With HISS, we obtain for an O vacancy near the interface of amorphous Al2O3 on amorphous SiO2 (3.0 Å into the amorphous SiO2 from interface 2, at a site bonded to 2 Si) (remark: one site in one model; not converged with the cell's size; the same calculation in HSE06 missed its lab check) a transition level above valence band of amorphous Al2O3 (+2/0) of 2.96 eV.